Calculated properties

| Compound | Symmetry | System | Theory | Remark | Result |
|---|---|---|---|---|---|
| monoclinic Mg3HfTi2N6 (magnesium hafnium titanium nitride) | C2/m, no. 12 | (010) surface plane, 13.8 Å film | r2SCAN+SOC | doubtful: it includes the strain energy of another functional's geometry | surface energy 2.64 J/m² |
| Sc4Pd2CuGa | R-3m | neutral Cu-on-Ga antisite, 32-atom cell | DFT (LDA) | - | density of states within about 0.4 eV of the Fermi level 0.751 states/eV per atom |